Simulation summary

A15 Nb3Si (Pm-3n) by DFT-PBE → shear modulus (Hill average) 81.39 GPa, Young's modulus (Hill average) 212.4 GPa, elastic constant C11 317.6 GPa, elastic constant C12 113.6 GPa, elastic constant C44 69.96 GPa, Poisson's ratio (Hill average) 0.305
W2MoSi6 (C222, orthorhombic) by DFT-PBE (remark: doubtful) → shear modulus (Hill average) 149.0 GPa, Young's modulus (Hill average) 363.5 GPa, Poisson's ratio (Hill average) 0.220, longitudinal speed of sound in a polycrystal 6.960 km/s, transverse speed of sound in a polycrystal 4.172 km/s, elastic Debye temperature 575.4 K
hexagonal WSi2 (P6222, hexagonal) by DFT-PBEsol → shear modulus (Hill average) 158.2 GPa, Young's modulus (Hill average) 386.6 GPa, elastic constant C11 450.8 GPa, elastic constant C12 83.02 GPa, elastic constant C13 145.2 GPa, elastic constant C33 442.6 GPa; vs observed: WSi2 (I4/mmm): shear modulus = 204 GPa, Young's modulus = 467.9 GPa
Fe2Pt3Ni3 (Pmmm, orthorhombic) by EAM (force field) → shear modulus (Hill average) 48.36 GPa, Young's modulus (Hill average) 133.9 GPa